First-principles data

crystal & system & theory & remark & thermodynamic threshold energy at 0 K [eV] \\
\hline
gas-phase dissociative attachment (e + WOF$_4$(AsH$_3$) → AsH$_3$ + WOF$_4$⁻) & - & r2SCAN-D4//ωB97X-D3(BJ) & not checked against measurements & -1.71 \\
the gas-phase dissociative electron attachment e⁻ + B(SiH3)3 → B(SiH3)2 + SiH3⁻ & - & B2GP-PLYP-D3(BJ)//ωB97X-D3(BJ) & not checked against measurements & 2.20 \\
gas-phase dissociative ionization e⁻ + AlMe(NEt2) → Al(NEt2)⁺ + CH3 + 2 e⁻ & - & PBE0-D3(BJ)//ωB97X-D3(BJ) & not checked against measurements & 9.21 \\
the gas-phase dissociative ionization e⁻ + Cu(NH2)(acac) → Cu(NH2) + acac⁺ (rearranged) + 2 e⁻ & acac: acetylacetonato & PBE0-D3(BJ)//ωB97X-D3(BJ) & not checked against measurements & 11.69 \\